With PBEsol (partly with r²SCAN force constants) + T-matrix and Boltzmann transport, we obtain for V on Ga's site in beta-Ga2O3 (C2/m) (octahedral Ga site, charge +2, no free-carrier scattering, 1e20 defects/cm³, averaged over directions) (remark: the same calculation in r2SCAN missed its lab check on dopants that give free carriers; the defect's scattering is probably a little low; the change in the bonds probably reaches beyond the atoms calculated) a lattice thermal conductivity κ_L at room temperature for a boundary mean free path of 20 nm of 4.96 W/m·K, a lattice thermal conductivity κ_L at room temperature for a boundary mean free path of 100 nm of 7.57 W/m·K and a lattice thermal conductivity κ_L at room temperature for a boundary mean free path of 1000 nm of 11.2 W/m·K.